DFT results

| Compound | Space group | Case | Method | Phonon frequency at which cumulative κ_lat reaches 50% of the total [cm⁻¹] | Phonon frequency at which cumulative κ_lat reaches 90% of the total [cm⁻¹] |
|---|---|---|---|---|---|
| Ba3CrNb2O9 | P-3m1 | at 600 K | r2SCAN+U | 65 | 292 |
| Ba2SrF6 | Immm | at 300 K | r2SCAN | 46 | 120 |
| monoclinic NaAsS2 | P2_1/c | at 300 kelvin | r2SCAN | 43 | 132 |
| Zn3Al2S6 | R3 | at 600 K | r2SCAN | 41 | 87 |
| monoclinic Zn3TeS2 | Cc | at 600 kelvin | r2SCAN | 42 | 65 |
| tetragonal GaAgGeO4 | I-4 | at 300 kelvin | r2SCAN | 37 | 150 |
| InAl3As4 | P-43m | at 300 K | r2SCAN | 56 | 120 |
| Lu7YO12 | I212121 | at 600 K | r2SCAN | 47 | 96 |
| monoclinic K2ReI6 (potassium hexaiodorhenate(IV)) | P2_1/c | at 300 kelvin | r2SCAN+rVV10 | 16 | 70 |
| monoclinic Ho2O3 (holmium(III) oxide) | C2/m | at 300 kelvin | r2SCAN | 52 | 172 |
| tetragonal ordered Mg0.75Zn0.25O | P4/mmm | at 600 kelvin | r2SCAN | 88 | 383 |
| orthorhombic TmCsSiS4 | P2_12_12_1 | at 300 kelvin | r2SCAN+rVV10 | 40 | 127 |